Calculated properties

[LDA] Ge₂SSe [Pm, No. 6], ultrathin sheet, 2-layer slab (remark: doubtful): electron affinity (EA) = 3.9 eV